Simulation summary

r2SCAN+U run on Rb2NaMn3F12 (rubidium sodium manganese fluoride) in P-1 finished: elastic constant C45 = -0.3 GPa, elastic constant C46 = -6.1 GPa, elastic constant C56 = -0.2 GPa
DFT-r2SCAN run on Ba2BiV3O11 (barium bismuth vanadium oxide) in P2_1/c finished: elastic constant C11 = 120 GPa, elastic constant C12 = 42.1 GPa, elastic constant C13 = 33.6 GPa, elastic constant C22 = 148 GPa, elastic constant C23 = 42.6 GPa, elastic constant C33 = 82.9 GPa